Computed values

Within DFT-r2SCAN, AsAuF6 (F-43m, no. 216) is found to have an EFG tensor eigenvalue Vzz for Au of 0.00 ×10²¹ V/m², an EFG tensor eigenvalue Vzz for As of 0.00 ×10²¹ V/m², an EFG tensor eigenvalue Vzz for F of 18.3 ×10²¹ V/m² and an EFG asymmetry parameter η at the F site of 0.31.